| Compound | Symmetry | Case | Functional | CBM depth below vacuum [eV] |
|---|---|---|---|---|
| TlHfS2Cl | P21/m | (001) surface, 8.4 Å film | HSE06 hybrid DFT | 4.25 |